Calculations on zirconium on the lead site in tetragonal lead titanate with HSE (remark: a further charge may be stable) yield a highest stable charge state of 2 e and a q_min (lowest stable charge state) of 0.00 e. Calculations on W on Ce's site in ceria (CeO2) in Fm-3m with r2SCAN with HSE06 band edges (remark: a further charge may be stable) yield a highest stable charge state of 2 e and a q_min (lowest stable charge state) of 0.00 e. With r2SCAN with HSE06 band edges, we obtain for tungsten at an interstitial site in cubic BN (boron nitride) in F4̄3m (remark: a lower state may be missing) a highest stable charge state of 3 e. Calculations on carbon on the boron site in cubic boron arsenide in F4̄3m with r2SCAN with HSE06 band edges (remark: a further charge may be stable; this method missed its lab check) yield a highest stable charge state of 1 e and a q_min (lowest stable charge state) of 0.00 e. With HSE, we obtain for tin on the sulfur site in 2H-tungsten disulfide in P6₃/mmc a highest stable charge state of 0.00 e and a q_min (lowest stable charge state) of -2 e. Calculations on chlorine at an interstitial site in wurtzite beryllium oxide with r2SCAN with HSE06 band edges (remark: a lower state may be missing; a charge may not be stable; the carriers may be the host's own) yield a highest stable charge state of 2 e. Calculations on ruthenium at an interstitial site in B-tantalum pentoxide with HSE (remark: a lower state may be missing; a further charge may be stable; a charge may not be stable; the carriers may be the host's own; this method missed its lab check) yield a highest stable charge state of 6 e. With DD-RSH-CAM, we obtain for fluorine at an interstitial site in wurtzite cadmium sulfide in P6₃mc (remark: a lower state may be missing; this method missed its lab check) a highest stable charge state of 1 e and a q_min (lowest stable charge state) of -1 e.